crystal & system & theory & remark & log10 of the surface reaction rate constant relative to the adsorbed state, k in s⁻¹, T = 250 °C \\
\hline
amorphous HfO₂ with 6.7 OH/nm² & reaction O-H* + Si2H6 → O-SiH3* + SiH4, 1.19 nm² cell, gas at 10 Pa & transition-state theory on HSE06-D3(BJ)//r²SCAN+rVV10 & r2SCAN+rVV10 missed its lab check on sticking probabilities; one patch of a glass that a learned potential made; with estimated vibrations & 2.0 \\